KNbO3 (perovskite), 0% biaxially strained (111) film, Cm structure
functional: PBEsol
remark: not checked against measurements; functionals give different space groups
energy cost of straining the stress-free cell: 0.0 meV per formula unit
mean biaxial stress (negative if compressive): -0.1 GPa